Relaxed structures from a DFT study of the reaction O-H* + La(iPrCp)3 → O-La(iPrCp)2* + iPrCpH (first ligand exchange) on hydroxylated hexagonal La2O3(0001), with 10.0 OH per nm²

They can include metastable forms and reference structures, such as a clean host or a free molecule. Learned potentials proposed many of the starting structures, and made any amorphous part.

A slab (C24H45La37O60), relaxed in r2SCAN+rVV10 with the first 45 atoms held:
166
Lattice="11.7859 0 0 -5.893 10.2069 0 0 0 32.5" pbc="T T F"
O 1.963 1.134 6
O 5.891 1.134 6
O 9.82 1.134 6
O -0.001 4.536 6
O 3.927 4.536 6
O 7.856 4.536 6
O -1.966 7.938 6
O 1.963 7.938 6
O 5.891 7.938 6
La -0.001 2.267 6.603
La 3.928 2.267 6.603
La 7.856 2.267 6.603
La -1.965 5.67 6.603
La 1.963 5.67 6.603
La 5.892 5.67 6.603
La -3.93 9.072 6.603
La -0.001 9.072 6.603
La 3.928 9.072 6.603
O 3.926 0 8.106
O 7.855 0 8.106
O 11.784 0 8.106
O 1.962 3.402 8.106
O 5.891 3.402 8.106
O 9.82 3.402 8.106
O -0.002 6.805 8.106
O 3.926 6.805 8.106
O 7.855 6.805 8.106
La 1.96 1.131 9.585
La 5.888 1.131 9.585
La 9.817 1.131 9.585
La -0.005 4.533 9.585
La 3.924 4.533 9.585
La 7.853 4.533 9.585
La -1.969 7.936 9.585
La 1.96 7.936 9.585
La 5.888 7.936 9.585
O -0.004 2.265 10.241
O 3.924 2.265 10.241
O 7.853 2.265 10.241
O -1.968 5.668 10.241
O 1.96 5.668 10.241
O 5.889 5.668 10.241
O -3.933 9.07 10.241
O -0.004 9.07 10.241
O 3.924 9.07 10.241
O 5.879 7.957 11.947
O 5.897 1.011 12.001
O 1.904 1.182 12.021
O 9.869 1.197 12.044
O 4.006 4.555 12.09
O 7.799 4.571 12.08
O 1.916 7.889 12.141
O -1.929 7.879 12.177
O -0.019 4.576 12.262
La 3.94 2.2 12.668
La 7.838 2.221 12.687
La 2.061 5.62 12.75
La 5.897 5.8 12.726
La -4.003 9.121 12.707
La 0.001 9.051 12.704
La 3.966 9.12 12.73
La 0.007 2.248 12.782
La -2.067 5.614 12.801
O 5.869 2.641 14.247
O 5.852 9.984 14.186
O 2.571 3.203 14.284
O 9.167 3.274 14.348
O 4.066 7.223 14.269
O -4.077 7.269 14.268
O 3.591 0.1 14.432
O 8.161 0.152 14.434
H 5.933 3.547 14.648
O 5.938 5.101 15.139
O 1.746 5.801 15.11
O -0.005 8.578 15.108
O -0.005 2.497 15.286
O -1.732 5.875 15.285
La 9.787 1.405 15.736
La 5.863 7.836 15.726
La 2.001 1.424 15.774
La 3.763 4.568 15.81
La -2.256 8.102 15.757
La 5.896 0.707 15.874
La 2.159 7.984 15.867
La 8.066 4.615 15.962
La 0.045 4.688 16.241
O 4.22 2.256 16.717
O 7.558 2.282 16.752
O -4.31 9.484 16.807
O 4.189 9.464 16.875
O 4.044 6.593 17.143
O 7.658 6.706 17.138
O 1.887 3.575 17.315
O -1.811 3.527 17.37
O -1.363 9.518 17.552
O 1.362 9.698 17.588
H 7.479 2.224 17.713
H 4.213 2.341 17.693
O 0.865 6.778 17.706
H -4.128 9.285 17.73
H 4.289 9.223 17.802
H 2.2 10.022 17.93
H 2.325 3.292 18.131
H -1.906 6.262 18.082
H 4.274 6.469 18.07
H 7.746 6.744 18.098
H 1.553 6.299 18.189
H -1.827 10.11 18.169
H -2.016 3.513 18.311
H 6.045 4.3 18.264
H 3.441 7.913 19.031
C -1.85 6.549 19.123
H -3.312 8.24 19.322
H 7.943 3.088 19.449
C 6.028 4.147 19.366
La 0.138 8.501 19.392
H 8.085 4.855 19.555
C 3.772 2.902 19.75
C 5.19 2.938 19.689
H 3.125 3.771 19.712
H 4.387 5.547 19.726
H 5.991 6.31 19.662
C 7.471 3.996 19.839
C -2.592 7.565 19.768
H -0.309 5.146 19.916
C 2.908 8.173 19.934
H 9.027 0.178 20.025
C 5.653 1.654 20.035
C 5.44 5.418 19.98
C 3.366 1.603 20.116
C -1.007 5.955 20.088
H 6.69 1.367 20.156
C 4.531 0.832 20.306
H 2.354 1.293 20.345
C 2.715 9.475 20.441
H 2.236 6.187 20.708
C 2.26 7.266 20.798
H -1.373 10.084 20.823
H 7.499 3.919 20.928
H 5.487 5.368 21.071
C -2.216 7.602 21.131
C -1.24 6.6 21.317
H 8.588 1.856 21.468
C 1.96 9.387 21.638
H -3.24 9.359 21.73
C 1.675 8.016 21.838
H 6.965 7.45 21.902
C -2.894 8.426 22.193
H -0.76 6.351 22.252
H 6.568 0.726 22.401
C 8.575 1.434 22.473
C 7.559 0.301 22.611
H 9.582 1.071 22.698
H 1.143 7.606 22.682
C -4.135 7.689 22.716
H -1.091 9.348 22.991
H 8.34 2.245 23.166
H -3.844 6.751 23.195
C -1.959 8.787 23.343
H -4.672 8.297 23.449
H -1.597 7.888 23.848
H -2.475 9.398 24.086
C 1.659 10.001 24.054
H 0.896 9.241 24.22
H 2.629 9.566 24.309
H 7.354 0.619 24.742

A slab (C24H45La37O60), relaxed in r2SCAN+rVV10 with the first 45 atoms held:
166
Lattice="11.7859 0 0 -5.893 10.2069 0 0 0 32.5" pbc="T T F"
O 1.963 1.134 6
O 5.891 1.134 6
O 9.82 1.134 6
O -0.001 4.536 6
O 3.927 4.536 6
O 7.856 4.536 6
O -1.966 7.938 6
O 1.963 7.938 6
O 5.891 7.938 6
La -0.001 2.267 6.603
La 3.928 2.267 6.603
La 7.856 2.267 6.603
La -1.965 5.67 6.603
La 1.963 5.67 6.603
La 5.892 5.67 6.603
La -3.93 9.072 6.603
La -0.001 9.072 6.603
La 3.928 9.072 6.603
O 3.926 0 8.106
O 7.855 0 8.106
O 11.784 0 8.106
O 1.962 3.402 8.106
O 5.891 3.402 8.106
O 9.82 3.402 8.106
O -0.002 6.805 8.106
O 3.926 6.805 8.106
O 7.855 6.805 8.106
La 1.96 1.131 9.585
La 5.888 1.131 9.585
La 9.817 1.131 9.585
La -0.005 4.533 9.585
La 3.924 4.533 9.585
La 7.853 4.533 9.585
La -1.969 7.936 9.585
La 1.96 7.936 9.585
La 5.888 7.936 9.585
O -0.004 2.265 10.241
O 3.924 2.265 10.241
O 7.853 2.265 10.241
O -1.968 5.668 10.241
O 1.96 5.668 10.241
O 5.889 5.668 10.241
O -3.933 9.07 10.241
O -0.004 9.07 10.241
O 3.924 9.07 10.241
O 5.878 7.957 11.948
O 5.897 1.01 12.001
O 1.903 1.183 12.024
O 9.87 1.195 12.043
O 4.005 4.556 12.086
O 7.797 4.572 12.082
O 1.918 7.886 12.143
O -1.931 7.88 12.177
O -0.014 4.577 12.26
La 3.941 2.202 12.67
La 7.838 2.22 12.684
La 5.895 5.799 12.729
La 0.002 9.049 12.7
La -4.004 9.122 12.706
La 3.966 9.119 12.729
La 0.004 2.251 12.781
La -2.065 5.613 12.797
La 2.064 5.617 12.758
O 5.876 2.641 14.243
O 5.845 9.985 14.192
O 2.591 3.208 14.298
O 9.18 3.27 14.336
O 4.065 7.231 14.276
O -4.083 7.264 14.261
O 3.593 0.096 14.431
O 8.159 0.153 14.435
H 5.926 3.546 14.648
O 5.931 5.101 15.144
O 1.752 5.798 15.124
O 0.001 8.569 15.102
O 0.001 2.506 15.283
O -1.725 5.872 15.274
La 9.795 1.404 15.73
La 5.864 7.839 15.728
La -2.255 8.098 15.743
La 2.002 1.429 15.782
La 3.764 4.564 15.844
La 5.902 0.701 15.862
La 8.068 4.613 15.943
La 2.164 7.984 15.867
La 0.047 4.688 16.251
O 4.221 2.243 16.713
O 7.558 2.282 16.732
O -4.303 9.483 16.81
O 4.183 9.468 16.882
O 7.672 6.702 17.121
O 4.05 6.604 17.162
O 1.879 3.566 17.316
O -1.819 3.521 17.36
O -1.355 9.492 17.546
O 1.354 9.7 17.59
H 7.49 2.239 17.694
H 4.275 2.331 17.684
O 0.899 6.788 17.733
H -4.122 9.278 17.733
H 4.288 9.213 17.805
H 2.204 10.011 17.915
H -1.858 6.268 18.041
H 2.324 3.31 18.142
H 4.292 6.48 18.086
H 7.756 6.71 18.081
H -1.827 10.13 18.108
H 1.603 6.309 18.19
H -2.018 3.514 18.302
H 6.136 4.485 18.285
C -1.813 6.525 19.09
H 3.44 7.904 19.105
H -3.357 8.13 19.32
H 7.89 3.03 19.427
C 6.085 4.276 19.378
La 0.131 8.495 19.386
C 5.126 3.142 19.627
H 8.197 4.768 19.636
H 6.45 1.363 19.791
C 5.447 1.776 19.781
C 3.721 3.261 19.771
H 3.165 4.19 19.812
H 4.588 5.816 19.823
H 6.259 6.416 19.769
C -2.608 7.486 19.759
H 8.99 0.222 19.939
C 7.498 3.956 19.86
H -0.224 5.16 19.859
C 4.247 1.062 20.023
C 3.179 1.981 20.012
C -0.956 5.935 20.046
C 2.887 8.213 19.979
C 5.626 5.57 20.053
H 2.145 1.764 20.245
H 4.134 0.028 20.339
C 2.676 9.544 20.4
H 7.491 3.812 20.942
H 2.219 6.276 20.867
C 2.233 7.358 20.89
H 5.677 5.464 21.139
C -2.257 7.488 21.128
H -3.792 9.858 21.101
H -4.877 8.461 21.213
C -1.227 6.533 21.289
H 8.791 1.897 21.393
C 1.901 9.526 21.589
C -4.14 9.057 21.756
C 1.623 8.168 21.871
H 6.569 1.006 22.113
H -0.754 6.271 22.225
C -2.979 8.198 22.247
C 8.616 1.537 22.406
C 7.483 0.51 22.468
H -4.649 9.525 22.6
H -1.577 9.828 22.585
H 1.079 7.806 22.73
H 9.547 1.096 22.77
H -3.411 7.407 22.876
H 8.381 2.404 23.028
C -2.03 9 23.137
H -1.228 8.365 23.516
C 7.254 0.098 23.921
H -2.56 9.421 23.994
H 0.522 9.62 24.027
H 2.252 9.816 24.324
H 7.042 0.978 24.532

A slab (C24H45La37O60), relaxed in r2SCAN+rVV10 with the first 45 atoms held:
166
Lattice="11.7859 0 0 -5.893 10.2069 0 0 0 32.5" pbc="T T F"
O 1.963 1.134 6
O 5.891 1.134 6
O 9.82 1.134 6
O -0.001 4.536 6
O 3.927 4.536 6
O 7.856 4.536 6
O -1.966 7.938 6
O 1.963 7.938 6
O 5.891 7.938 6
La -0.001 2.267 6.603
La 3.928 2.267 6.603
La 7.856 2.267 6.603
La -1.965 5.67 6.603
La 1.963 5.67 6.603
La 5.892 5.67 6.603
La -3.93 9.072 6.603
La -0.001 9.072 6.603
La 3.928 9.072 6.603
O 3.926 0 8.106
O 7.855 0 8.106
O 11.784 0 8.106
O 1.962 3.402 8.106
O 5.891 3.402 8.106
O 9.82 3.402 8.106
O -0.002 6.805 8.106
O 3.926 6.805 8.106
O 7.855 6.805 8.106
La 1.96 1.131 9.585
La 5.888 1.131 9.585
La 9.817 1.131 9.585
La -0.005 4.533 9.585
La 3.924 4.533 9.585
La 7.853 4.533 9.585
La -1.969 7.936 9.585
La 1.96 7.936 9.585
La 5.888 7.936 9.585
O -0.004 2.265 10.241
O 3.924 2.265 10.241
O 7.853 2.265 10.241
O -1.968 5.668 10.241
O 1.96 5.668 10.241
O 5.889 5.668 10.241
O -3.933 9.07 10.241
O -0.004 9.07 10.241
O 3.924 9.07 10.241
O 5.878 7.957 11.947
O 5.897 1.009 12
O 1.906 1.185 12.022
O 9.868 1.195 12.044
O 4.008 4.553 12.088
O 7.799 4.57 12.081
O 1.914 7.888 12.144
O -1.928 7.88 12.174
O -0.019 4.577 12.263
La 3.942 2.201 12.668
La 7.837 2.219 12.686
La 2.064 5.618 12.749
La 5.896 5.8 12.727
La -4.002 9.121 12.708
La 0.001 9.051 12.708
La 3.965 9.117 12.731
La 0.004 2.249 12.777
La -2.068 5.616 12.801
O 5.847 9.984 14.186
O 5.875 2.626 14.256
O 2.584 3.207 14.291
O 9.175 3.272 14.341
O 4.068 7.216 14.268
O -4.078 7.273 14.266
O 3.579 0.093 14.434
O 8.162 0.142 14.436
H 5.928 3.535 14.65
O 5.936 5.091 15.134
O 1.746 5.803 15.106
O -0.016 8.583 15.12
O 0.005 2.495 15.28
O -1.737 5.874 15.284
La 9.797 1.399 15.728
La 5.86 7.834 15.725
La 2.006 1.421 15.764
La 3.764 4.574 15.818
La -2.262 8.098 15.77
La 5.899 0.704 15.891
La 2.155 7.983 15.873
La 8.065 4.601 15.957
La 0.045 4.687 16.233
O 4.223 2.264 16.726
O 7.573 2.265 16.759
O -4.318 9.487 16.815
O 4.195 9.466 16.868
O 4.025 6.605 17.148
O 7.642 6.69 17.117
O 1.889 3.584 17.331
O -1.803 3.515 17.36
O -1.371 9.542 17.565
O 1.363 9.675 17.608
H 7.504 2.211 17.721
H 4.216 2.318 17.705
O 0.834 6.76 17.693
H -4.158 9.303 17.746
H 4.309 9.246 17.798
H 2.193 10.012 17.957
H 2.307 3.284 18.149
H -1.869 6.234 18.07
H 4.206 6.526 18.09
H 7.73 6.717 18.077
H 1.519 6.296 18.193
H -1.856 10.112 18.184
H -2.01 3.512 18.3
H 6.089 4.213 18.251
C -1.877 6.548 19.105
H 3.488 8.069 19.076
H -3.381 8.2 19.157
H 8.026 3.085 19.444
C 6.072 4.075 19.355
La 0.103 8.48 19.395
H 8.102 4.854 19.578
H 5.979 6.238 19.627
C 5.272 2.847 19.699
H 3.17 3.593 19.723
H 4.393 5.434 19.67
C -2.686 7.557 19.677
C 3.856 2.755 19.785
C 7.516 3.969 19.841
C 5.445 5.337 19.947
H -0.383 5.18 20.038
C 2.9 8.2 19.972
C 5.791 1.605 20.101
C -1.097 5.988 20.139
H 6.839 1.368 20.216
C 3.511 1.465 20.235
H 8.852 0.195 20.305
C 4.712 0.752 20.441
H 2.519 1.133 20.509
H 2.328 6.103 20.497
H -4.598 9.317 20.641
C 2.594 9.424 20.6
C 2.276 7.164 20.702
H 7.534 3.875 20.929
H 5.474 5.299 21.039
C -2.429 7.618 21.066
H -1.123 10.064 21.055
C -1.441 6.645 21.336
H 6.61 7.859 21.458
C -4.599 8.778 21.592
C 1.789 9.156 21.739
C 1.604 7.757 21.79
C -3.18 8.462 22.072
H -2.671 9.425 22.21
H 6.857 0.828 22.313
H -1.045 6.407 22.311
H -5.119 9.402 22.321
H 1.059 7.224 22.552
C 1.391 10.15 22.798
H 9.268 0.841 22.914
H -0.542 9.236 23.214
H -3.734 6.812 23.364
C -3.235 7.781 23.439
C 8.523 0.4 23.579
C 0.339 9.594 23.752
H -2.239 7.617 23.851
H -3.789 8.398 24.149
H 3.095 9.758 24.085
H 8.254 1.144 24.332
H 0.739 8.758 24.333
H 5.908 0.155 24.455

A slab (C24H45La37O60), relaxed in r2SCAN+rVV10 with the first 45 atoms held:
166
Lattice="11.7859 0 0 -5.893 10.2069 0 0 0 32.5" pbc="T T F"
O 1.963 1.134 6
O 5.892 1.134 6
O 9.82 1.134 6
O -0.001 4.536 6
O 3.927 4.536 6
O 7.856 4.536 6
O -1.966 7.938 6
O 1.963 7.938 6
O 5.892 7.938 6
La -0.001 2.267 6.603
La 3.928 2.267 6.603
La 7.856 2.267 6.603
La -1.965 5.67 6.603
La 1.963 5.67 6.603
La 5.892 5.67 6.603
La -3.93 9.072 6.603
La -0.001 9.072 6.603
La 3.928 9.072 6.603
O 3.926 0 8.106
O 7.855 0 8.106
O 11.784 0 8.106
O 1.962 3.402 8.106
O 5.891 3.402 8.106
O 9.82 3.402 8.106
O -0.002 6.805 8.106
O 3.926 6.805 8.106
O 7.855 6.805 8.106
La 1.96 1.131 9.585
La 5.888 1.131 9.585
La 9.817 1.131 9.585
La -0.005 4.533 9.585
La 3.924 4.533 9.585
La 7.853 4.533 9.585
La -1.969 7.936 9.585
La 1.96 7.936 9.585
La 5.888 7.936 9.585
O -0.004 2.265 10.241
O 3.924 2.265 10.241
O 7.853 2.265 10.241
O -1.968 5.668 10.241
O 1.96 5.668 10.241
O 5.889 5.668 10.241
O -3.933 9.07 10.241
O -0.004 9.07 10.241
O 3.924 9.07 10.241
O 5.876 1.041 12.014
O 9.893 1.177 12.032
O 5.876 7.945 11.957
O 1.896 1.157 12.052
O 3.966 4.563 12.094
O 7.773 4.567 12.074
O -1.899 7.883 12.101
O 1.94 7.912 12.145
O 0.005 4.568 12.29
La 3.904 2.219 12.684
La 7.859 2.219 12.68
La -2.076 5.645 12.744
La 5.89 5.786 12.726
La -3.942 9.053 12.741
La -0.007 9.075 12.682
La 3.986 9.12 12.735
La -0.011 2.252 12.79
La 2.053 5.641 12.76
O 5.861 2.755 14.211
O 7.701 7.032 14.205
O 9.236 3.292 14.295
O -5.647 9.835 14.266
O 3.68 0.128 14.418
O 8.137 0.275 14.379
O 2.472 3.194 14.352
O 4.025 7.394 14.363
H 5.83 3.641 14.665
O 1.776 5.81 15.145
O -1.651 5.928 15.123
O 0.061 8.688 15.068
O 5.75 5.166 15.201
O -0.138 2.307 15.315
La 1.878 1.224 15.65
La 8.029 4.757 15.706
La 5.932 7.822 15.737
La 5.888 0.8 15.757
La 9.567 1.434 15.903
La 2.153 7.998 15.889
La 3.657 4.533 15.959
La -0.008 4.571 16.044
La -1.902 7.981 16.09
O 4.063 2.104 16.735
O 7.325 2.616 16.655
O 4.542 9.536 16.826
O -3.914 9.393 16.919
O 7.79 6.622 17.201
O 3.882 6.667 17.234
O 1.801 10.135 17.219
O -1.946 3.676 17.328
O 0.07 6.827 17.276
O 1.78 3.554 17.42
H 7.523 2.486 17.588
H 3.922 2.203 17.681
H 4.16 9.364 17.694
H -4.041 9.074 17.817
O -1.057 9.593 17.981
H -1.823 10.183 18.022
H 1.392 10.087 18.089
H 7.74 6.518 18.157
H 3.887 6.696 18.196
H 0.175 6.947 18.226
H -2.112 3.757 18.272
H 1.729 3.467 18.376
H 5.557 4.652 18.516
H 5.836 2.24 18.605
H 2.2 8.412 18.742
H -2.076 6.278 18.835
H 3.984 3.934 18.958
C 5.018 4.083 19.284
H 2.983 1.649 19.354
H 7.655 3.738 19.435
H -4.053 8.065 19.47
C 5.73 2.753 19.569
C -2.308 6.684 19.811
C 1.904 8.357 19.776
H 1.223 6.252 19.991
C 7.129 3.048 20.103
C -3.324 7.623 20.135
C 3.581 1.444 20.236
H 7.726 2.14 20.208
H 4.977 4.697 20.188
C 1.395 7.224 20.433
La -0.869 9.072 20.437
H 8.347 0.168 20.526
C 4.915 1.874 20.481
C 2.032 9.4 20.723
C -1.651 6.342 21.008
H 7.079 3.535 21.08
H -0.838 5.636 21.091
C 3.104 0.779 21.379
H 2.11 0.377 21.5
C -3.277 7.843 21.525
C 5.255 1.431 21.773
C 1.215 7.565 21.791
C 1.621 8.906 21.988
C -2.231 7.069 22.077
H -3.948 8.475 22.081
C 4.147 0.744 22.328
H 6.196 1.612 22.27
H 8.349 1.304 22.525
H 0.872 6.891 22.561
H 9.605 0.183 23.049
H 4.094 0.319 23.322
C 8.605 0.559 23.281
C 1.709 9.615 23.321
H -0.572 5.241 23.35
C -1.836 7.016 23.533
H 0.728 10.04 23.576
H -0.968 7.677 23.688
H -2.24 4.909 23.815
C -1.409 5.607 23.946
H 8.646 1.066 24.247
H 3.037 8.164 24.234
H -3.212 8.56 24.229
H -3.849 6.917 24.329
C -2.948 7.524 24.447
C 2.076 8.64 24.442
H 1.331 7.852 24.555
H -1.107 5.588 24.995
H 2.151 9.167 25.395
H -2.636 7.473 25.491

A slab (C16H33La37O60), relaxed in r2SCAN+rVV10 with the first 45 atoms held:
146
Lattice="11.7859 0 0 -5.893 10.2069 0 0 0 32.5" pbc="T T F"
O 1.963 1.134 6
O 5.891 1.134 6
O 9.82 1.134 6
O -0.001 4.536 6
O 3.927 4.536 6
O 7.856 4.536 6
O -1.966 7.938 6
O 1.963 7.938 6
O 5.891 7.938 6
La -0.001 2.267 6.603
La 3.928 2.267 6.603
La 7.856 2.267 6.603
La -1.965 5.67 6.603
La 1.963 5.67 6.603
La 5.892 5.67 6.603
La -3.93 9.072 6.603
La -0.001 9.072 6.603
La 3.928 9.072 6.603
O 3.926 0 8.106
O 7.855 0 8.106
O 11.784 0 8.106
O 1.962 3.402 8.106
O 5.891 3.402 8.106
O 9.82 3.402 8.106
O -0.002 6.805 8.106
O 3.926 6.805 8.106
O 7.855 6.805 8.106
La 1.96 1.131 9.585
La 5.888 1.131 9.585
La 9.817 1.131 9.585
La -0.005 4.533 9.585
La 3.924 4.533 9.585
La 7.853 4.533 9.585
La -1.969 7.936 9.585
La 1.96 7.936 9.585
La 5.888 7.936 9.585
O -0.004 2.265 10.241
O 3.924 2.265 10.241
O 7.853 2.265 10.241
O -1.968 5.668 10.241
O 1.96 5.668 10.241
O 5.889 5.668 10.241
O -3.933 9.07 10.241
O -0.004 9.07 10.241
O 3.924 9.07 10.241
O 5.883 1.025 12.004
O 1.898 1.179 12.028
O 9.881 1.19 12.045
O 5.88 7.952 11.957
O 3.993 4.557 12.1
O 7.786 4.579 12.083
O 1.936 7.889 12.148
O -0.004 4.566 12.219
O -1.922 7.873 12.178
La 3.927 2.202 12.671
La 7.838 2.215 12.685
La 5.885 5.797 12.736
La -3.995 9.113 12.718
La 0.01 9.059 12.678
La 3.978 9.123 12.747
La -0.002 2.255 12.795
La -2.051 5.599 12.771
La 2.052 5.618 12.753
O 5.938 9.997 14.199
O 5.856 2.693 14.257
O 2.578 3.159 14.328
O 9.163 3.275 14.321
O -4.064 7.228 14.307
O 4.095 7.236 14.283
O 3.58 0.084 14.426
O 8.13 0.238 14.393
H 5.91 3.591 14.675
O 1.77 5.753 15.118
O 0.008 8.649 15.05
O 5.902 5.14 15.205
O -1.683 5.863 15.206
O -0.049 2.509 15.33
La 1.912 1.365 15.719
La -2.176 8.065 15.725
La 5.909 0.729 15.815
La 9.745 1.435 15.771
La 5.865 7.802 15.761
La 3.733 4.546 15.861
La 8.085 4.662 15.882
La 2.133 7.949 15.888
La 0.049 4.795 16.383
O 4.198 2.211 16.741
O 7.512 2.354 16.74
O 4.225 9.405 16.713
O -4.194 9.464 16.909
O 4.006 6.572 17.21
O 7.828 6.708 17.236
O 1.894 3.494 17.384
O -1.894 3.626 17.399
O 0.581 6.887 17.481
O 1.412 9.743 17.525
O -1.384 9.542 17.616
H 4.047 2.2 17.691
H 7.656 2.198 17.682
H -4.183 8.936 17.714
H 4.031 9.343 17.661
H -2.243 9.886 17.885
H 3.904 6.755 18.149
H 2.045 10.194 18.115
H 7.886 6.653 18.195
H 2.039 3.487 18.334
H 9.655 3.5 18.323
H -2.121 5.702 18.941
H 5.696 1.788 19.014
La 0.136 8.309 19.072
H 7.658 3.458 19.161
H 9.629 1.62 19.306
H -0.073 4.244 19.498
H 1.943 5.672 19.537
H 4.645 9.322 19.513
C 9.085 0.794 19.75
C -1.777 6.286 19.786
C 3.675 9.671 19.849
H -3.227 7.991 19.896
C 5.606 1.906 20.099
H 4.963 2.769 20.302
C 7.612 3.402 20.255
C -2.344 7.489 20.273
H 2.297 4.144 20.37
C 0.198 4.729 20.449
C 1.693 5.057 20.408
C 7.868 0.88 20.468
H 5.107 1.016 20.495
H 8.622 3.542 20.644
H 7.011 4.252 20.587
C -0.656 5.963 20.582
C 2.757 8.927 20.612
C 6.998 2.086 20.72
H 2.895 7.909 20.956
C 1.713 9.805 21
H 1.992 5.593 21.312
H 0.486 2.809 21.44
C -1.575 7.912 21.376
H -1.145 3.465 21.613
C -0.088 3.729 21.574
C -0.53 6.978 21.561
H 0.917 9.571 21.699
H 6.857 2.165 21.806
H -1.762 8.785 21.987
H 0.218 7.021 22.341
H 0.182 4.162 22.541

A slab (C16H33La37O60), relaxed in r2SCAN+rVV10 with the first 45 atoms held:
146
Lattice="11.7859 0 0 -5.893 10.2069 0 0 0 32.5" pbc="T T F"
O 1.963 1.134 6
O 5.891 1.134 6
O 9.82 1.134 6
O -0.001 4.536 6
O 3.927 4.536 6
O 7.856 4.536 6
O -1.966 7.938 6
O 1.963 7.938 6
O 5.891 7.938 6
La -0.001 2.267 6.603
La 3.928 2.267 6.603
La 7.856 2.267 6.603
La -1.965 5.67 6.603
La 1.963 5.67 6.603
La 5.892 5.67 6.603
La -3.93 9.072 6.603
La -0.001 9.072 6.603
La 3.928 9.072 6.603
O 3.926 0 8.106
O 7.855 0 8.106
O 11.784 0 8.106
O 1.962 3.402 8.106
O 5.891 3.402 8.106
O 9.82 3.402 8.106
O -0.002 6.805 8.106
O 3.926 6.805 8.106
O 7.855 6.805 8.106
La 1.96 1.131 9.585
La 5.888 1.131 9.585
La 9.817 1.131 9.585
La -0.005 4.533 9.585
La 3.924 4.533 9.585
La 7.853 4.533 9.585
La -1.969 7.936 9.585
La 1.96 7.936 9.585
La 5.888 7.936 9.585
O -0.004 2.265 10.241
O 3.924 2.265 10.241
O 7.853 2.265 10.241
O -1.968 5.668 10.241
O 1.96 5.668 10.241
O 5.889 5.668 10.241
O -3.933 9.07 10.241
O -0.004 9.07 10.241
O 3.924 9.07 10.241
O 5.883 1.027 12.003
O 1.898 1.179 12.027
O 9.88 1.191 12.046
O 5.88 7.952 11.956
O 3.993 4.555 12.099
O 7.788 4.58 12.084
O 1.936 7.891 12.15
O -0.006 4.564 12.223
O -1.921 7.873 12.179
La 3.927 2.202 12.671
La 7.838 2.216 12.687
La 5.885 5.795 12.734
La -3.995 9.113 12.717
La 0.009 9.06 12.678
La 3.98 9.123 12.746
La -0.002 2.252 12.799
La -2.051 5.6 12.772
La 2.052 5.618 12.751
O 5.942 9.995 14.19
O 5.855 2.694 14.256
O 2.575 3.157 14.329
O 9.159 3.275 14.33
O -4.061 7.227 14.305
O 4.093 7.232 14.277
O 3.58 0.084 14.428
O 8.124 0.247 14.399
H 5.911 3.591 14.675
O 1.766 5.749 15.113
O 0.007 8.65 15.05
O 5.903 5.141 15.205
O -1.686 5.865 15.213
O -0.055 2.502 15.338
La 1.914 1.367 15.723
La -2.177 8.07 15.725
La 5.913 0.731 15.817
La 9.734 1.438 15.784
La 5.865 7.801 15.756
La 3.733 4.547 15.86
La 8.082 4.669 15.886
La 2.132 7.945 15.88
La 0.047 4.791 16.378
O 4.201 2.214 16.743
O 4.228 9.401 16.699
O 7.501 2.372 16.757
O -4.191 9.468 16.911
O 4.008 6.571 17.205
O 7.811 6.715 17.235
O 1.896 3.498 17.382
O -1.905 3.62 17.417
O 0.59 6.876 17.479
O 1.416 9.737 17.513
H 4.037 9.323 17.647
O -1.376 9.547 17.617
H 4.066 2.202 17.696
H 7.635 2.287 17.708
H -4.192 8.943 17.717
H -2.239 9.883 17.884
H 3.875 6.785 18.134
H 2.061 10.17 18.104
H 7.856 6.677 18.196
H 2.046 3.499 18.331
H 9.708 3.482 18.353
H -2.169 5.766 18.882
H 5.861 1.579 18.954
La 0.147 8.298 19.066
H 9.902 1.236 19.161
H -0.037 4.346 19.286
H 4.652 8.852 19.545
C 9.288 0.491 19.661
C -1.808 6.313 19.745
H 7.904 2.795 19.799
H 2.023 5.583 19.801
H -3.212 8.05 19.924
C 3.732 9.335 19.856
C 5.92 1.986 19.967
H 5.43 2.964 19.979
C 8.081 0.755 20.346
C 0.113 4.676 20.324
C -2.339 7.513 20.277
C 7.374 2.079 20.448
H 2.156 3.936 20.452
C 1.612 4.883 20.535
C -0.684 5.938 20.514
H 5.351 1.322 20.626
C 2.734 8.752 20.657
H 0.115 2.615 21.047
H -1.478 3.382 21.048
C 1.784 9.76 20.967
H 2.755 7.75 21.069
C -0.415 3.555 21.226
C -1.544 7.882 21.381
H 1.815 5.274 21.535
C -0.521 6.917 21.523
H 0.955 9.651 21.66
C 7.413 2.639 21.874
H 6.959 3.631 21.923
H -1.7 8.742 22.018
H 8.437 2.708 22.24
H -0.295 3.823 22.278
H 0.238 6.921 22.294
H 6.865 1.978 22.549
